Calculated properties

Calculations on Ge2ZrF8 (C2/m) (+1% uniaxial strain along [010]) with rev-vdW-DF2 yield a theoretical minimum direct band gap of 4.572 eV.
Calculations on Hf$_{4}$C$_{2}$AsS (P$\bar{6}$m2, no. 187) with r2SCAN yield a mean density of states in a window of roughly ±0.2 eV centred on E$_{F}$ of 0.327 states/eV per atom.
Calculations on TiPtO4 (P2/m) with r2SCAN+D3(BJ) yield a lowest photon energy hν with α ≥ 10 μm⁻¹ of 2.302 eV, a R at 589 nm of 30.26 %, a refractive index n (λ = 589 nm) of 3.433, an extinction coefficient κ (λ = 589 nm) of 0.201, a refractive index n (λ = 193 nm) of 2.298 and an extinction coefficient κ (λ = 193 nm) of 1.562.
With r2SCAN, we obtain for Ir$_{2}$Zr$_{2}$La (I4/mmm, no. 139) a lattice parameter along the a axis of 4.563 Å, a lattice parameter c of 10.98 Å, a ρ of 10.26 g/cm³ and an avg. NN distance r$_{NN}$ of 2.824 Å.
With PBEsol, we obtain for NbNi$_{2}$Ge$_{2}$ (I4/mmm, no. 139) (remark: without LO-TO splitting) a top zone-centre optical mode of 329 cm-1.
With GLLB-SC, we obtain for W$_{4}$Te$_{3}$Se$_{5}$ (Cm, no. 8) a theoretical bandgap energy of 1.39 eV.
Calculations on PbMg$_{3}$SrN$_{4}$ (Cm, no. 8) (+1.5% [001] uniaxial strain) with PBEsol (remark: doubtful) yield a harmonic average of the effective mass of holes over crystal directions of 0.430 m_e.
With LDA, we obtain for LaPtSbO6 (P-31m) (remark: doubtful: it includes the strain energy of another functional's geometry) an energy difference ΔE with respect to the P312 ordered configuration of 55.47 meV atom⁻¹.